Simulation summary

* cubic Au1 Pd7 (space group #225), B_i: r²SCAN (remark: in a cell of 16 atoms) binding energy of one added B atom 1.26 eV, volume that one added B atom takes up 8.2 Å³